Calculated properties

evGW0@r2SCAN predicts that K2TlInO4 in P2/m has a calculated smallest valence-to-conduction band gap at the same k-point of 2.946 eV. DFT-LDA predicts that Zr2CSi in Pmn21 has a cell volume per atom of 14.9 Å^3/atom. PBEsol+SOC predicts that GdCuOSe in P4/nmm has a total magnetic moment per atom of 1.74 μB per atom. HSE06 hybrid DFT gives Au2Cu2SnSb in I4mm (-1% biaxial strain in the (001) plane) an electronic density of states near the Fermi level (within about 0.2 eV) of 0.258 states/eV per atom, a strain energy per atom of 1.465 meV atom⁻¹ and an average of the two in-plane principal stresses (tension taken as positive) of -1.122 GPa. DFT (PBEsol) gives Cd5Hg2S6Se in Imm2 (remark: doubtful: the gap is so narrow that the bands may be inverted) a harmonic mean of the directional hole effective masses of 0.153 m_e. MACE-MPA-0+D3(BJ) (machine-learned potential) gives ZnScGaS3Te in P1 a formation energy from the elements of -0.95 eV per atom. HSE06 hybrid DFT predicts that Rb3Cr3Te5S in Cm has a formation energy from the elements of -0.83 eV per atom. r2SCAN meta-GGA gives CaZnAsF in P4/nmm a cell volume per atom of 17.3 Å^3/atom.